DFT results

intermetallic Mn2PdNi9 (#123), Fe_Mn, 25% Fe-doped; TM; DOS near E_F (about ±0.4 eV): 1.022 states/eV per atom; degree of spin polarisation around E_F: -31.47 %; total spin moment per cell: 24.93 μB; largest atomic spin magnetic moment: 3.330 μB
zirconium cobalt silicide (ZrCoSi) (#129), Al_Si, 1 of 8 replaced; r2SCAN+rVV10; DOS near E_F (about ±0.4 eV): 0.650 states/eV per atom
ordered Sr0.5Ca0.5RhGe (#99); r2SCAN+D3(BJ)-ATM+SOC; DOS near E_F (about ±0.4 eV): 0.558 states/eV per atom
intermetallic La3Pd2CuIn3 (#157); r2SCAN; DOS near E_F (about ±0.4 eV): 0.576 states/eV per atom
Y4Ir7Ge6 (Im-3m); v2-sregTM; DOS near E_F (about ±0.4 eV): 0.382 states/eV per atom
TiNbGaC (P63mc), Al substituting for Ga, 25% Al; v2-sregTM; DOS near E_F (about ±0.4 eV): 0.339 states/eV per atom
zinc molybdenum oxide (Zn2Mo3O8) (#186), Si_O (next to 2 Mo and 1 Zn), 1 of 16 replaced; PBEsol; DOS near E_F (about ±0.4 eV): 0.201 states/eV per atom
tantalum carbide (Ta3C2) (#166), Zr_Ta (6-fold site), 1 of 21 replaced; PBEsol; DOS near E_F (about ±0.4 eV): 0.317 states/eV per atom
Mg3La2Zn3 (R3m); HSEsol; DOS near E_F (about ±0.4 eV): 0.354 states/eV per atom
D022 NbAl3 (I4/mmm), Sn substituting for Al (site 1 of 2), 1 in 27; HSE06; DOS near E_F (about ±0.4 eV): 0.110 states/eV per atom
intermetallic CrRh2Sn (#123), Pt_Rh, 1 of 16 replaced; LDA; DOS near E_F (about ±0.4 eV): 0.836 states/eV per atom; degree of spin polarisation around E_F: 51.17 %; total spin moment per cell: 27.78 μB; largest atomic spin magnetic moment: 3.037 μB
tantalum tungsten oxide (TaWO4) (#31); r2SCAN; DOS near E_F (about ±0.4 eV): 0.323 states/eV per atom